Computed values

L12 TaRh3 (space group Pm-3m) was studied in r2SCAN, where its resistivity ρ at 300 K equals 8.4 μΩ-cm.
Ca2Pd3Au (space group R-3m) was studied in r2SCAN, where its resistivity ρ at 300 K equals 12.4 μΩ-cm.